With r2SCAN+U, we obtain for FeSbO4 (iron(III) antimonate) (P21212) a degree of spin polarisation of a current flowing in the best direction of 0.0 %, a max. AM spin splitting of 0.00 eV, an avg. altermagnetic splitting ΔE_avg of 0.000 eV and an altermagnetic (AM) stabilisation energy ΔE = min(E_non-AM) − min(E_AM) of -1.4 meV per magnetic atom.

With r²SCAN, we obtain for Li2Mn2Fe7Ge9 (Cmmm) a ρ_calc of 7.12 g/cm³, a cohesive energy of 3.96 eV atom⁻¹ and a DOS at the Fermi level of 0.396 per eV per atom.

Calculations on CaLu2Se4 (C2/m) with HSEsol yield a computed direct gap E_g^dir of 2.59 eV, a ρ_calc of 6.20 g/cm³ and an energy relative to competing phases of -7 meV per atom. In the lab, CaLu2Se4 (rhombohedral) shows a density of 6.1 g/cm³ (X-ray).

Calculations on NaBe4O2NF2 (R-3m) with r2SCAN+rVV10 yield a formation energy of -2.6 eV atom⁻¹.

Calculations on ZnGe5As2 (I-42d) (treated as non-magnetic) with r2SCAN+rVV10 yield a computed E_g of 0.2 eV.

With r²SCAN, we obtain for KLaTiO4 (P4/nmm) a shear modulus G of 48.9 GPa and a Young's modulus E of 127 GPa.

With r²SCAN, we obtain for PtAu5In2 (Pmm2) a total magnetic moment per atom of 0.0 μ_B/atom.

With r2SCANh, we obtain for Y(ClO4)Cl2 (I-4m2) a computed E_g of 5.9 eV.